First-principles data

Compound, Symmetry, System, Functional, Remark, Result
trigonal NbWSSe₃, P3m1, -, GFN1-xTB (tight binding), doubtful: it relaxed to a cell whose proportions differ from the given one's by over 8%, mean atomic volume 17.8 A^3/atom
tetragonal ordered In₀.₅Al₀.₅P, P4̄m2, +0.5% uniaxial strain along [001], DFT-PBEsol, -, a-axis lattice constant 4.001 Å; lattice constant c 5.693 Å; density 3.712 g/cm^3; ⟨dNN⟩ 2.422 Å; minimum first-shell distance around Al 2.386 Å; maximum distance from Al to its first-shell neighbors 2.386 Å
orthorhombic AgAuCrO₄, Pnma, -, DFT-r2SCAN, -, net spin moment 0.00 μB per atom
monoclinic ordered Cd₀.₅Mg₀.₅Cl₂, C2/m, -, r²SCAN+D3(BJ), -, theoretical minimum direct band gap 4.839 eV